Simulation summary

Cu2ScO4 (space group C2/c)
functional: spin-polarised G₀W₀@HSE06
height of the lowest empty d state above the conduction band bottom from one-shot GW on top of HSE06: 0.00 eV

CaMnO<sub>2</sub> (space group I-42d)
functional: DFT (r2SCAN)
largest local moment: 3.85 Bohr magnetons
saturation magnetization: 0.00 T
energy change from FM to the most stable non-FM ordering: -158 meV per magnetic atom

Sr2CoPdO4 (space group P4/mmm)
functional: r2SCAN+U
largest local moment: 2.36 Bohr magnetons
saturation magnetization: 0.00 T
magnitude of the spin polarisation P at the Fermi energy: 0.00 %
energy change from FM to the most stable non-FM ordering: -8 meV per magnetic atom

Ti<sub>3</sub>CrCo<sub>4</sub>Si<sub>4</sub> (space group Pm)
functional: DFT (PBEsol)
largest local moment: 1.41 Bohr magnetons
saturation magnetization: 0.09 T
magnitude of the spin polarisation P at the Fermi energy: 28 %
energy change from FM to the most stable non-FM ordering: 6 meV per magnetic atom

HfMnNiZn<sub>2</sub>Ge<sub>4</sub> (space group P3m1)
functional: DFT (r2SCAN)
E<sub>hull</sub> (compound itself excluded from the hull): 42 meV atom⁻¹
electronic DOS g(E<sub>F</sub>): 0.15 per eV per atom

HfTi<sub>3</sub> (11-20) surface (space group R-3m)
functional: DFT (r2SCAN)
surface energy: 1.83 J/m^2

CaNiPd<sub>4</sub> (space group P-6m2)
functional: DFT (r2SCAN)
crystallographic density D<sub>x</sub>: 8.39 g/cc
E<sub>hull</sub> (compound itself excluded from the hull): 99 meV atom⁻¹
cohesive energy per atom: 4.14 eV atom⁻¹
electronic DOS g(E<sub>F</sub>): 0.54 per eV per atom

Fe<sub>5</sub>B<sub>2</sub>S (space group I4/mcm)
functional: DFT (r2SCAN)
crystallographic density D<sub>x</sub>: 6.96 g/cc
E<sub>hull</sub> (compound itself excluded from the hull): 166 meV atom⁻¹
cohesive energy per atom: 4.99 eV atom⁻¹
electronic DOS g(E<sub>F</sub>): 0.54 per eV per atom

aluminium oxybromide (space group Pca2<sub>1</sub>)
functional: rev-vdW-DF2
calculated lowest direct bandgap: 2.94 eV

PBrCl4 (space group P4/nmm)
functional: r2SCAN+rVV10
shear modulus G: 5 GPa
E: 13 GPa

PrGaAl (space group P-6m2)
functional: DFT (r2SCAN)
remark: 4f levels left out
calculated electronic band gap: 0.00 eV

NiPd<sub>2</sub>O<sub>3</sub> (space group Pnma)
functional: DFT (r2SCAN)
largest local moment: 1.49 Bohr magnetons
saturation magnetization: 0.00 T
energy change from FM to the most stable non-FM ordering: -16 meV per magnetic atom

BaPtI<sub>4</sub> (space group I4/mcm), start: HSE06
functional: derived from G₀W₀@HSE06
ΔE<sub>g</sub> (G₀W₀ − HSE06): 0.90 eV

FeAl (space group P4/mmm)
functional: r2SCAN+rVV10
net magnetic moment μ: 0.00 Bohr magnetons per atom

Fe9O11(OH)4Br (space group P1)
functional: r2SCAN+U+rVV10
bulk modulus B: 64 GPa

CrTeI (space group P4<sub>1</sub>2<sub>1</sub>2)
functional: r2SCAN+rVV10
crystallographic density D<sub>x</sub>: 5.79 g/cc
E<sub>hull</sub> (compound itself excluded from the hull): 49 meV atom⁻¹
cohesive energy per atom: 3.06 eV atom⁻¹